DFT results

According to r²SCAN, TlDy15O23(O2) [P1] has a V/N of 14.7 Å^3/atom.